Calculated properties

Within rev-vdW-DF2, TaPo₂Te₃ in Cmcm, orthorhombic is found to have a theoretical bandgap of 0.0 eV.
Within r²SCAN, the (201) surface of RuBeSi in Fdd2 (remark: may be polar) is found to have a surface energy σ of 2.6 J/m^2.
The (210) surface of AgInS2 in Pna21 was studied in r²SCAN, where its surface energy σ equals 0.5 J/m^2.
silicon(IV) oxide (SiO₂) in P2₁2₁2₁, orthorhombic was studied in r2SCAN, averaged at 300 K, over all directions, where its mean hole effective mass m_h* equals 5.45 m₀.